Calculated properties

Compound & System & Method & Result \\
\hline
α-cristobalite SiO2(101) with 4.9 single silanols per nm² & reaction O-H* + V(NMe2)4 → O-V(NMe2)3* + HNMe2 (first ligand exchange), 1.63 nm² cell & r2SCAN+rVV10 & H-N distance at the transition state (a bond that the reaction forms) 1.29 Å; V-O distance at the transition state (a bond that the reaction forms) 3.67 Å; O-H distance at the transition state (a bond that the reaction breaks) 1.19 Å; V-N distance at the transition state (a bond that the reaction breaks) 1.97 Å; lower bound on the transition state's imaginary frequency 495 cm-1 \\
hydroxylated monoclinic ZrO2(-111), with 4.5 bridging OH per nm² & reaction O-H* + Ta(NMe2)5 → O-Ta(NMe2)4* + HNMe2 (first ligand exchange), 1.33 nm² cell & r2SCAN+rVV10 & H-N distance at the transition state (a bond that the reaction forms) 1.59 Å; Ta-O distance at the transition state (a bond that the reaction forms) 2.17 Å; O-H distance at the transition state (a bond that the reaction breaks) 1.05 Å; Ta-N distance at the transition state (a bond that the reaction breaks) 2.22 Å \\
aminated monoclinic HfO2(001), with 3.8 bridging NH2 and 3.8 bridging OH per nm² & reaction N-H* + SiH3(NiPr2) → N-SiH3* + HNiPr2 (first ligand exchange), lateral cell size 1.06 nm² & r2SCAN+rVV10 & H-N distance at the transition state (a bond that the reaction forms) 1.25 Å; Si-N distance at the transition state (a bond that the reaction forms) 2.43 Å; N-H distance at the transition state (a bond that the reaction breaks) 1.38 Å; Si-N distance at the transition state (a bond that the reaction breaks) 1.91 Å; lower bound on the transition state's imaginary frequency 1113 cm-1 \\
hydroxylated α-Al2O3(0001), with 15.3 bridging OH per nm² & reaction O-Ta(NtBu)(NEt2)2* + H2O → O-Ta(NtBu)(NEt2)(OH)* + HNEt2 (co-reactant's ligand exchange; following O-H* + Ta(NtBu)(NEt2)3 → O-Ta(NtBu)(NEt2)2* + HNEt2; the grafted Ta is bonded to one O and two OH of the surface), 1.37 nm² cell & r2SCAN+rVV10 & H-N distance at the transition state (a bond that the reaction forms) 1.28 Å; Ta-O distance at the transition state (a bond that the reaction forms) 2.31 Å; O-H distance at the transition state (a bond that the reaction breaks) 1.20 Å; Ta-N distance at the transition state (a bond that the reaction breaks) 2.24 Å; lower bound on the transition state's imaginary frequency 814 cm-1 \\